First-principles data

AM05 run on RuPtAl4 (R-3m, rhombohedral) finished: electronic DOS in a window of about ±0.2 eV centered on the Fermi energy = 0.470 states/eV per atom
DFT-HSE06 run on PdCu2In (P4/mmm, tetragonal), substitutional cobalt on the copper site, 1 of 16 replaced finished: electronic DOS in a window of about ±0.4 eV centered on the Fermi energy = 0.283 states/eV per atom, spin polarization ratio near the Fermi energy = 1.27 %, total spin magnetic moment of the cell = 1.584 μ_B, maximum local spin moment = 1.937 μ_B
SCAN run on Ca2Rh4AlSi3 (P-4m2, tetragonal) finished: electronic DOS in a window of about ±0.4 eV centered on the Fermi energy = 0.395 states/eV per atom
r2SCAN+SOC run on ScGe3 (Cmcm, orthorhombic), (0 0 1) surface plane, 3.8 Å thin film finished: electronic DOS in a window of about ±0.2 eV centered on the Fermi energy = 0.236 states/eV per atom
DFT-r2SCAN run on K3Na2I5 (Immm, orthorhombic), (0 1 0) surface plane, 10.3 Å thin film finished: VBM depth below vacuum = 5.97 eV
MACE-MPA-0 (machine-learned potential) run on Ti4Fe3Ni (Pmmm, orthorhombic), substitutional zirconium on the titanium site (next to 8 Fe), 1 of 16 replaced finished: ΔE_sub = 0.67 eV
HSE06+D3 run on SbAsO3 (P2_1/c, monoclinic), two-dimensional crystal, 2-layer-thick film finished: theoretical direct band gap = 5.028 eV
DFT-r2SCAN run on Mg3Ag12Al (P4/mmm, tetragonal), neutral vacancy on the magnesium sublattice (site 2 of 2), supercell size: 32 atoms finished: mean radial shift ⟨Δr⟩ of the defect's first neighbours (negative if inward) = -0.048 Å, largest displacement of a host atom = 0.098 Å
r2SCAN+rVV10 run on Cs4RbCuO2Se (P4/mmm, tetragonal), substitutional fluorine on the oxygen site, 1 of 8 replaced finished: theoretical largest gap near EF = 0.677 eV, theoretical ε(lowest unoccupied) − ε(highest occupied) = 0.000 eV
DFT-HSE06 run on iron monoboride (Cmcm, orthorhombic), substitutional nickel on the iron site, 1 of 12 replaced (remark: doubtful) finished: ΔE_sub = 0.05 eV
DFT-PBEsol run on TiV2WSi2 (Pm) finished: cell volume per atom = 13.7 Å3/atom
DFT-HSE06 run on L12 Pd3Sn (Pm-3m), Rh substituting for Pd, 1 in 24 finished: theoretical ε(lowest unoccupied) − ε(highest occupied) = 0.000 eV
DFT (LDA) run on TlC4O2F2 (P-1) finished: theoretical largest gap near EF = 2.860 eV, theoretical ε(lowest unoccupied) − ε(highest occupied) = 2.860 eV
DFT-PBEsol run on Pb6Sn2Te3S5 (Cm, monoclinic) finished: E_form = -0.41 eV/atom
PBEsol+DMFT run on VMoP2 (P-3m1, trigonal), (10-10) surface plane, 5.4 Å thin film finished: largest long-lived d-shell local moment in the paramagnetic state = 0.534 μ_B, largest unscreened (instantaneous) d-shell local moment = 1.975 μ_B, quasiparticle mass enhancement = 1.401
PET-MAD-S 1.6 (machine-learned potential) run on Ca2Pt2GaSn3 (Cm, monoclinic), (0 1 0) surface plane, 8.7 Å thin film finished: surface energy σ = 0.98 J m-2